When monoclinic In3Ga2AlP4Sb2 (No. 8) is calculated with SOGGA, the mixing enthalpy with respect to Cm In5AlP4Sb2 and Cm Ga5AlP4Sb2 is 21.84 meV/atom.
We ran hybrid DFT (HSE06) on InGa4AlP4Sb2 (Cm) (remark: doubtful: it includes the strain energy of another functional's geometry) and found that its mixing enthalpy with respect to Cm In5AlP4Sb2 and Cm Ga5AlP4Sb2 is 8.957 meV/atom.